DFT results

LDA run on NbV2Mo3Si2 in C2 finished: computed energy gap = 0.0 eV
HSE06 run on In2SnMoO8 in Cmmm, neutral In vacancy, 24-atom cell finished: computed electronic gap between occupied and empty levels = 1.544 eV, total magnetization of the cell = 3 μ_B, largest single-site spin moment (m_max) = 0.649 μ_B
HSE06 run on Sc8In2AlGa in Imm2 finished: computed energy gap = 0.0 eV
HISS run on SnZnSe2 in P6_3mc, nanosheet, thickness of 3 layers finished: computed energy gap = 0.2 eV